## amorphous InGaZnO4, In atom (with a share of the trapped electrons; neighbours O at 2.16, 2.21, 2.32 and 2.33 Å; nearest metal Zn at 2.73 Å; 1.9 Å from the defect) at an O vacancy (charge 0; the missing O was bonded to 2 In, 1 Ga and 1 Zn; nearest metals In at 1.9 Å, Zn at 2.0 Å, Ga at 2.0 Å, In at 2.1 Å and Zn at 3.3 Å)
r2SCAN ΔSCF results
remark: not checked against measurements; a learned potential made the glass
ΔEB(In 3d) with respect to the pristine-film In average: -0.02 eV